Calculated properties

AlCa$_{2}$Mg$_{3}$ [R$\bar{3}$m, rhombohedral] was studied in r2SCAN+rVV10, where its mean atomic volume equals 26 Å³ per atom.
Within DFT (r2SCAN), CaPt [Cmcm, orthorhombic] is found to have a mean atomic volume of 23 Å³ per atom.